DFT results

[DFT-r2SCAN] VWN2(100) surface (space group No. 44), 7.1 Å thick film (remark: doubtful: it includes the strain energy of another functional's geometry): E_surf = 2.88 J m-2
[DFT-PBE] Pb4SnSeTe2S2 (space group Imm2): crystallographic density Dx = 7.271 g/cm^3, average nearest-neighbor distance = 3.000 angstrom, a-axis lattice constant = 4.394 angstrom, cell length b = 6.265 angstrom, cell length c = 22.33 angstrom, average nearest-neighbor distance around Te (CN = 6) = 3.197 angstrom
[r²SCAN+rVV10] Mo2SBr2 (space group No. 63), Br_S^0 defect (6-fold site), 30-atom simulation cell: mean outward displacement of first-shell atoms from the defect site = 0.095 angstrom, maximum host-atom displacement = 0.148 angstrom
[DFT-PBE] InP: a-axis lattice constant = 5.947 angstrom; vs experiment: a = 5.869 Å (sphalerite, 298 K)